Computed values

Formula & Case & Theory & Remark & BE(C 1s) relative to E$_{vac}$ of the surface prior to adsorption (single-line experimental calibration) [eV] \\
\hline
F/AlN(0001) at θ = 0.75 F per surface Al & C atom (bonded to 3 H and N; C-N 1.49 Å; one of 2 alike) of intact adsorbed Hf(NMe2)4, at a coverage of 1.00/nm² & r²SCAN ΔSCF on r²SCAN+rVV10 geometries & its lab check passed, but had no case like this; the slab has an unscreened polarization field; partly dissociated, with a bond stretched by over 18%; the slab's own field lowers the top's lines by roughly 0.55 eV against the substrate's; a bond of the surface opens & 291.42 \\
silylated SiO$_2$ (α-cristobalite, (101) face) with 2.4 –OSi(CH₃)₃ and 2.4 residual OH per nm² & C atom (in a molecule with no bond to the surface; bonded to 2 H, N and C) of intact adsorbed BuNH2, at a coverage of 0.61/nm² & PBEsol ΔSCF on r²SCAN+rVV10 geometries & its lab check passed, but had no case like this; one of several forms of this termination & 290.51 \\